Calculated properties

r²SCAN run on α-AgF₂ (Pbca) finished: average DOS within approximately ±0.4 eV of the Fermi level = 0.502 states/eV per atom
PBEsol run on Zr2CN (P4/mmm), Cl substituting for C, 1 in 8 finished: average DOS within approximately ±0.4 eV of the Fermi level = 0.294 states/eV per atom